Computed values

At the HSE06 on r2SCAN geometries level, an O atom (bonded to 2 In and 1 Ga at 1.85 to 2.14 Å) in amorphous In-Ga-Zn oxide (In:Ga:Zn = 2:1:1) (defect-free, quenched sample 3) (remark: such values missed their lab check; a learned potential made the glass) shows a NQCC C_Q for ¹⁷O of 4.51 MHz.

According to r2SCAN+rVV10, a surface O atom (bonded to 3 Ga; 4.1 Å below the adsorbate-free surface's top heavy atom) beside intact adsorbed AlCl3 on amorphous InGaZnO4 with 6.9 OH per nm² (coverage 0.86 per nm²) (remark: one small patch, and a learned potential made the glass; the surface is metastable, as it has a lower form; a bond of the surface opens) has a smallest bonded O–Ga distance of 1.86 angstrom and a longest O–Ga bond of 2.11 angstrom.

According to RPBE on r2SCAN+rVV10 geometries, one Ca atom on suspended single-layer 1H-WSe2 containing one W vacancy (remark: the same calculation in r2SCAN+rVV10 missed its lab check) has an E_ads at the most favorable site, referenced to the isolated atom, positive for binding of 4.72 eV, a saddle-point energy for passing through, measured from the free-atom limit of -2.45 eV, an energy at the most stable site relative to an adatom on the pristine sheet of -4.66 eV and an energy at the top of the pass-through path measured from the adatom state on the pristine monolayer of -2.40 eV.

At the r2SCAN level, interstitial N at the coincidence interface of NiAl(110) with bcc Ta(110) (areal solute density 1/0.70 nm⁻², commensurate 2:3 surface cells, θ = 0°, ε(Ta) = 0.1%, 0.1%) (remark: this method missed its lab check; an idealized interface, with no sites tried inside the Ta; the conductor would break within itself first) shows an effect of solute on work of separation, per solute atom, Rice-Wang (positive = cohesion-enhancing, negative = embrittling), Ta-side fracture surface carrying the solute of -0.64 eV and a change in the Griffith work of interfacial separation due to the solute (solute on the Ta fracture surface) of -0.15 J/m^2.

At the r2SCAN level, interstitial O at the asymmetric 35.4° grain boundary (1 -4 1)/(-11 -4 5) (Σ27) in bcc W (site ranked 1 of 88 from the most stable by a learned potential, 0.78 solute atoms per nm²) (remark: not checked against measurements) shows a segregation energy vs. lowest-energy bulk site in W (E_seg < 0: bound) of -3.26 eV.

At the r2SCAN level, Ru at the symmetric Σ17 [001] tilt grain boundary with (530) boundary plane in bcc Mo (substitutional at the most compressed Mo site, one solute per 0.87 nm²) (remark: this method missed its lab check) shows an impurity segregation energy with respect to the substitutional position in bulk Mo (negative = attractive) of -0.77 eV.

At the r2SCAN+rVV10 level, an unsupported 10-cation-layer (110) slab cleaved from ferroelectric o-HfO2 (Pca21) (polar axis [001], no adsorbates) (remark: not checked against measurements; the k-mesh can miss a band edge) shows an E_vac − E_CBM(bulk) averaged over both faces of 1.24 eV.

According to PBEsol ΔSCF on HSE06 geometries, an O atom (bonded to 3 Al at 1.76 to 1.88 Å; 4.9 Å into the amorphous Al2O3 from the interface) in a stack of amorphous Al2O3 with an orthorhombic Hf0.5Zr0.5O2(100) overlayer (remark: atoms' shifts narrowly missed their lab check; one small model of the interface; the alloy is an ordered stand-in; includes this model's interface dipole) has an O 1s CLS (ref. mean BE inside o-Hf0.5Zr0.5O2) of 0.35 eV, an initial-state part of the O 1s shift (relative to the mean line inside the orthorhombic Hf0.5Zr0.5O2) of -0.81 eV and a final-state (screening) part of the O 1s shift (relative to the mean line inside the orthorhombic Hf0.5Zr0.5O2) of 1.16 eV.

At the ωB97X-D3(BJ) level, a ligand-transfer intermediate in the gas-phase reaction AlF3 + Al(CH3)2Cl → AlClF2 + Al(CH3)2F (singlet state, after bond formation but before bond cleavage) shows an Al-F internuclear distance for the bond formed in going from reactants to products of 1.85 angstrom and an Al-F Mayer bond order (bond formed by the reaction) of 0.52.

At the PBEsol on HSE06 geometries level, a vacant Hf site (VHf) in ordered Hf0.5Zr0.5O2 (space group Pc, no. 7) (polar orthorhombic phase, Hf and Zr in alternate (001) planes, charge -1, spin 1/2, about C1 symmetry, nucleus: O with 1 O at 1.32 Å and 1 Zr at 2.42 Å, part of the defect and with the most spin) (remark: the state is in doubt) shows an isotropic hyperfine parameter a for ¹⁷O of -25.1 MHz, a ¹⁷O anisotropic hfi parameter (A∥ − a)/2 of -90.0 MHz, a quadrupolar coupling constant χ of oxygen-17 of 15.3 MHz and a site spin magnetisation (Voronoi-cell integration) of 0.540 electrons.

At the r2SCAN level, an In atom (neighbours O at 2.03, 2.13, 2.13 and 2.22 Å; nearest metal Ga at 2.93 Å; 2.25 Å from the defect) at an O vacancy (charge +1; the missing O was bonded to 2 In and 1 Ga; nearest metals Ga at 1.9 Å, In at 2.2 Å, In at 2.3 Å, Zn at 2.9 Å and In at 3.7 Å) in In-Ga-Zn oxide (amorphous, 1:2:1 metal atomic ratio) (remark: not checked against measurements; a learned potential made the glass; this method's Ga and In couplings were 30 to 70% too small in two measured radicals; the isotropic part lacks core polarization; this form is never the stable one in HSE06) shows a ¹¹⁵In isotropic hyperfine coupling constant of 508 MHz, a ¹¹⁵In HFCC (smallest-magnitude principal component) of 486 MHz, a ¹¹⁵In hyperfine coupling tensor principal component (intermediate in magnitude) of 488 MHz and a ¹¹⁵In hyperfine interaction along the principal axis of strongest coupling of 551 MHz.

According to harmonic transition-state theory on RPBE//rev-vdW-DF2, H2O* + I* → HI* + OH* on Al3Sc(111) (Al/Sc termination) has a log10(k_f/s⁻¹) at 200 °C, per site at unit coverages of 1.3, a log10(k_f/s⁻¹) at 300 °C, per site at unit coverages of 2.9, a log10(k_f/s⁻¹) at 400 °C, per site at unit coverages of 4.1 and a log10 of the reverse rate coefficient in s⁻¹ per surface site at 300 °C, for unit coverages of the reacting species of 9.5.